Rb6HgSe4 (P63mc): calculated and measured properties

Density. Calculations give 4.23 g/cm³ with r2SCAN+rVV10. In the lab it is 4.192 g/cm³ (hexagonal, X-ray density) and 4.19 g/cm³ (hexagonal, directly measured density).